Computed values

RbSbCl₄ (space group P2₁/c)
functional: r²SCAN+rVV10
main component Vzz of the EFG tensor at Rb: 1.92 ×10²¹ V/m²
electric field gradient asymmetry η at the rubidium nucleus: 0.25
modulus of the rubidium nuclear quadrupole coupling e²Qq/h: 6.21 MHz
highest nuclear quadrupole resonance frequency of rubidium: 3.14 MHz
main component Vzz of the EFG tensor at Sb: -20.9 ×10²¹ V/m²
electric field gradient asymmetry η at the antimony nucleus: 0.19